First-principles data

According to rVV10, ordered ZnTe0.75Se0.25 [No. 166] has a volume of 28 Å³/atom. According to DFT-LDA, Bi substituting for Ge (site 1 of 2) in GeS2 [Fdd2] (1 in 12) has a net spin moment of the cell of 1 μB and a largest spin moment on one atom of 0.308 μB. According to MACE-MPA-0 (machine-learned potential), the (010) face of GeSiN2O [No. 9] (film thickness 11.3 Å) has a surface energy of 1.7 J/m2. At the DFT-LDA level, the (100) face of Zr2AlSi2 [No. 71] (film thickness 5.8 Å) (remark: doubtful: it includes the strain energy of another functional's geometry) shows a surface energy of 2.1 J/m2.